Computed values

compound	space group	system	method	remark	result
cubic double perovskite strontium aluminum niobate	-	-	r2SCAN meta-GGA	-	cell volume per atom 11.8 Å³/atom
AgZn$_{2}$InTe$_{4}$	I$\bar{4}$2m, tetragonal	-	r²SCAN+rVV10, without spin-orbit coupling, at 300 K	-	electron DOS mass 0.10 m0; DOS effective mass m$_{d}$* for holes 1.08 m0
Zr$_{6}$N(10$\bar{1}$0) surface	P$\bar{3}$1m, trigonal	-	r²SCAN+rVV10	-	E$_{vac}$ − E$_{F}$ 3.17 eV
Bi$_{2}$Ge$_{3}$O$_{9}$	P6$_{3}$/m, hexagonal	arsenic-for-germanium substitution	the study of a defect in HSE06 (with r²SCAN's lattice and size correction)	-	E$_{C}$ − E$_{D}$ (HSE06) 1.92 eV; HSE06 acceptor ionisation energy of the defect, measured from the top of the valence band 2.71 eV; HSE06-calculated depth ΔE of the deepest defect level from the closer of E$_{c}$ and E$_{v}$ 1.92 eV
BaSnTeO$_{6}$	P312, trigonal	-	HSE06 hybrid DFT	-	computed energy gap 4.67 eV
AgCuHgSiSe$_{4}$	I$\bar{4}$, tetragonal	-	r²SCAN+rVV10	-	ΔE$_{f}$ -0.32 eV/atom
Hf11N12	P-1	(2-30) surface	r2SCAN meta-GGA	on (2−30), O next to Hf, H to Hf and N	r2SCAN activation energy for dissociation of adsorbed H$_{2}$O 0.06 eV; TS energy for H$_{2}$O bond scission calculated with the r2SCAN meta-GGA -0.854 eV
YCoSn	Pnma, orthorhombic	-	r2SCAN meta-GGA	-	μ$_{0M}$ 0.00 T; abs(P(E$_{F}$)) 0.00 %; E(lowest non-FM order) − E(FM) -55 meV per magnetic atom
Ba$_{5}$Al$_{5}$Sn	P$\bar{6}$m2, hexagonal	-	r2SCAN meta-GGA	-	cell volume per atom 32.6 Å³/atom
Al$_{12}$Si(110) surface	Im$\bar{3}$, cubic	-	r2SCAN meta-GGA	-	E$_{vac}$ − E$_{F}$ 4.21 eV
Ag$_{2}$CdGeTe$_{2}$S$_{2}$	C2, monoclinic	-	r2SCAN meta-GGA	-	optical dielectric constant calculated with r2SCAN 8.66
TbAsS	Pnma, orthorhombic	-	r2SCAN meta-GGA	-	shear elastic modulus 61 GPa; Young's modulus (Y) 149 GPa
Ca$_{4}$SnS$_{5}$	I4/mmm, tetragonal	-	r²SCAN+rVV10	-	volumetric mass density 3.15 g/cm³; E$_{hull}$ (compound itself excluded from the hull) 27 meV/atom; cohesive energy per atom 4.83 eV/atom
Ba4AuSn11O16	P1	-	r2SCAN meta-GGA	-	ΔE$_{f}$ -1.74 eV/atom
AgHg$_{2}$AlS$_{4}$	I$\bar{4}$2m, tetragonal	neutral missing sulfur atom, sulfur chemical potential at its upper limit	r2SCAN meta-GGA	-	E$_{f}$ 1.90 eV
Mg4Ag5Cd	P4/mmm	-	r2SCAN meta-GGA	-	ΔE$_{f}$ -0.19 eV/atom
mercury(I) nitrite	P2$_{1}$/c, monoclinic	-	HSE06 hybrid DFT	-	computed direct band gap 3.31 eV; computed E$_{gap}$ with SO coupling 3.21 eV
Na$_{2}$UGeO$_{6}$(112) surface	P4$_{2}$/m, tetragonal	-	r²SCAN+rVV10	-	electron affinity χ from a semilocal functional 4.19 eV; ionization potential (semilocal DFT) 6.89 eV
KTmHgS$_{3}$	Cmcm, orthorhombic	-	r²SCAN+rVV10	-	volumetric mass density 5.61 g/cm³; E$_{hull}$ (compound itself excluded from the hull) 74 meV/atom
InGeSe$_{3}$	P$\bar{3}$1m, trigonal	-	HSE06 hybrid DFT	-	computed energy gap 1.40 eV
Ne63Cu	Fm-3m	-	rev-vdW-DF2	-	cell volume per atom 22.5 Å³/atom
ordered Cd$_{0.2}$Zn$_{0.8}$Te	P3m1, trigonal	lithium-for-zinc substitution	the study of a defect (r²SCAN+rVV10, against HSE06's band edges)	-	E$_{f}$(defect) at E$_{F}$ = (E$_{V}$ + E$_{C}$)/2 for the most favorable chemical potentials -0.31 eV
Ba5SrO6	C2/m	-	r2SCAN meta-GGA	-	ΔE$_{f}$ -2.78 eV/atom
Ba4MgSi2N6	Fddd	-	HSE06 hybrid DFT	-	cell volume per atom 17.5 Å³/atom